Simulation summary

[DFT-PBE] tetragonal LaVN2 (lanthanum vanadium nitride) (P4/mmm): shear modulus of elasticity = 116 GPa, E-modulus = 281 GPa
[DFT-r2SCAN] trigonal Ni-In-Ga compound Ni2InGa2 (P-3m1): shear modulus of elasticity = 54.9 GPa, E-modulus = 144 GPa
[r2SCAN+rVV10] trigonal LiTlSnF6 (lithium thallium tin fluoride) (P312): shear modulus of elasticity = 12 GPa, E-modulus = 33 GPa
[DFT-r2SCAN] hexagonal Ti-Ta compound Ti2Ta (P6/mmm): shear modulus of elasticity = 50 GPa, E-modulus = 135 GPa